Calculated properties

When NaLi4Cu5Te5 (I-4) is calculated with r2SCAN+rVV10, the mass density is 5.82 g/cc and the cohesion energy is 3.30 eV atom⁻¹.
We ran PBEsol on IrPd$_2$SbTe$_2$ (Pnma, orthorhombic) and found that its mass density is 10.54 g/cc, its energy above the lowest-energy combination of other phases is 99 meV atom⁻¹ and its total density of states (TDOS) at E$_F$ is 0.46 per eV per atom.
When BeIrSr$_2$ (R3m, rhombohedral) is calculated with r2SCAN+rVV10, the mass density is 5.47 g/cc, the energy above the lowest-energy combination of other phases is 40 meV atom⁻¹, the cohesion energy is 4.12 eV atom⁻¹ and the total density of states (TDOS) at E$_F$ is 0.69 per eV per atom.
When Ga2GeSe (I-42d) is calculated with r2SCAN, the mass density is 5.08 g/cc, the energy above the lowest-energy combination of other phases is -8 meV atom⁻¹ and the cohesion energy is 3.37 eV atom⁻¹.
We ran r2SCAN+D4 on PtNiP$_4$ (P$\bar{1}$, triclinic) and found that its mass density is 6.70 g/cc and its energy above the lowest-energy combination of other phases is 82 meV atom⁻¹.
When U$_5$AgRb$_{12}$Br$_{36}$ (P$\bar{1}$, triclinic) is calculated with r2SCAN+U, the mass density is 4.29 g/cc and the energy above the lowest-energy combination of other phases is 11 meV atom⁻¹.
When CsZr10O4N8 (P2/m) is calculated with r2SCAN, the mass density is 6.30 g/cc, the cohesion energy is 6.95 eV atom⁻¹ and the total density of states (TDOS) at E$_F$ is 0.145 per eV per atom.
When RaSc2Os (P4/nmm) is calculated with r2SCAN, the mass density is 6.18 g/cc and the cohesion energy is 4.69 eV atom⁻¹.